Calculations on NaZnScSe3 (R3m) with DFT (r2SCAN) yield a net magnetization of 0.00 μ_B/atom.
With DFT (r2SCAN), we obtain for Ge₂TeSe (Cm) an ion-clamped dielectric constant (r²SCAN) of 30.98.
Calculations on InSnF₃ (P2₁/c) with r2SCAN with independent particles and HSE06's gap, at 589 nm yield a birefringence Δn at 589 nm for a photon energy below the direct gap of 0.412 and an index of refraction at λ = 589 nm (if hν is below the direct bandgap) of 2.18.
With r2SCAN+rVV10, we obtain for TiGe₂O₆ (P312) (nonmagnetic calculation) a computed energy gap of 2.48 eV.